Computed values

Mg-substituted polar orthorhombic Hf0.25Zr0.75O2 with Mg on 6.25% of cation sites and 3.12% of the O sites vacant to compensate it, fully relaxed, single Zr23Hf7Mg2O62 SQS | r2SCAN+rVV10 | mean Z* of Mg: 2.28 e | mean Z* of Zr: 5.29 e | mean Z* of Hf: 5.20 e | mean Z* of O: -2.62 e